Q: What does MS2 give for Sn₂PbP₂Se₆ (P3̄, trigonal) (remark: doubtful: it includes the strain energy of another functional's geometry)?
A: The energy of mixing ΔE_mix (reference states: Sn₃P₂Se₆ and Pb₃P₂Se₆, both in space group P3̄) is 5.076 meV atom⁻¹.